clean Cu(110) surface, surface Cu atom (bonded to H and 7 Cu; level with the adsorbate-free surface's top heavy atom; one of 2 alike) beside the adsorbed product of the step H2O → OH* + H* (H2O dissociates at a bond to H), θ = 0.93 nm⁻² by r2SCAN ΔSCF on r2SCAN+rVV10 geometries (remark: the product may have lower forms) -> Cu 2p3/2 BE (vs. EF, one-point calibration to experiment) 932.58 eV, copper 2p3/2 core-electron binding energy shift (ΔCEBE) from the same level in the substrate -0.23 eV, initial-state Cu 2p3/2 chemical shift referenced to the substrate signal -0.33 eV, relaxation contribution to the Cu 2p3/2 chemical shift with respect to the substrate peak 0.10 eV